Simulation summary

With r2SCAN+rVV10, we obtain for Ge0.41Sb0.07Se0.28S0.24 glass (remark: a learned potential made the glass; this method failed its lab check; its conductivities tend to be low) a Allen-Feldman thermal conductivity at 300 K of 0.200 W/(m K) and a thermal diffusivity at 300 K of 0.136 mm²/s.
With r2SCAN+rVV10, we obtain for Ta0.6La0.23Al0.17O2.1 glass (remark: a learned potential made the glass; this method failed its lab check; its conductivities tend to be low) a Allen-Feldman thermal conductivity at 300 K of 0.686 W/(m K) and a thermal diffusivity at 300 K of 0.306 mm²/s.
Calculations on amorphous Si91H9 at 2.272 g/cm³ with r2SCAN+rVV10 (remark: a learned potential made the glass; this method failed its lab check; its conductivities tend to be low) yield a Allen-Feldman thermal conductivity at 300 K of 0.730 W/(m K) and a thermal diffusivity at 300 K of 0.428 mm²/s.
Calculations on B-H-N glass (30 at.% H and 7 at.% N, balance B, 1.746 g/cm3) with r2SCAN+rVV10 (remark: a learned potential made the glass; this method failed its lab check; its conductivities tend to be low) yield a Allen-Feldman thermal conductivity at 300 K of 0.751 W/(m K) and a thermal diffusivity at 300 K of 0.351 mm²/s.
Calculations on C-H glass (34 at.% H, balance C, 1.743 g/cm3) with r2SCAN+rVV10 (remark: a learned potential made the glass; this method failed its lab check; its conductivities tend to be low) yield a Allen-Feldman thermal conductivity at 300 K of 0.970 W/(m K) and a thermal diffusivity at 300 K of 0.580 mm²/s.
Calculations on Zn0.46In0.31Zr0.23O1.385 glass with r2SCAN+rVV10 (remark: a learned potential made the glass; this method failed its lab check; its conductivities tend to be low) yield a Allen-Feldman thermal conductivity at 300 K of 0.871 W/(m K) and a thermal diffusivity at 300 K of 0.331 mm²/s.
With r2SCAN+rVV10, we obtain for Ti0.85W0.08Zr0.07O2.08 glass (remark: a learned potential made the glass; this method failed its lab check; its conductivities tend to be low) a Allen-Feldman thermal conductivity at 300 K of 1.09 W/(m K) and a thermal diffusivity at 300 K of 0.425 mm²/s.
Calculations on hafnium oxynitride glass (N/(N+O) = 0.31) with r2SCAN+rVV10 (remark: a learned potential made the glass; this method failed its lab check; its conductivities tend to be low) yield a Allen-Feldman thermal conductivity at 300 K of 0.830 W/(m K) and a thermal diffusivity at 300 K of 0.334 mm²/s.
With r2SCAN+rVV10, we obtain for amorphous Hf64La36 oxide (remark: a learned potential made the glass; this method failed its lab check; its conductivities tend to be low) a Allen-Feldman thermal conductivity at 300 K of 0.783 W/(m K) and a thermal diffusivity at 300 K of 0.333 mm²/s.
With r2SCAN+rVV10, we obtain for In0.9Zn0.1Ox glass (remark: a learned potential made the glass; this method failed its lab check; its conductivities tend to be low) a Allen-Feldman thermal conductivity at 300 K of 0.782 W/(m K) and a thermal diffusivity at 300 K of 0.319 mm²/s.
With r2SCAN+rVV10, we obtain for Hf0.6Zr0.4Ox glass (remark: a learned potential made the glass; this method failed its lab check; its conductivities tend to be low) a Allen-Feldman thermal conductivity at 300 K of 0.900 W/(m K) and a thermal diffusivity at 300 K of 0.351 mm²/s.
With r2SCAN+rVV10, we obtain for amorphous Hf62Ta38 oxide (remark: a learned potential made the glass; this method failed its lab check; its conductivities tend to be low) a Allen-Feldman thermal conductivity at 300 K of 0.805 W/(m K) and a thermal diffusivity at 300 K of 0.327 mm²/s.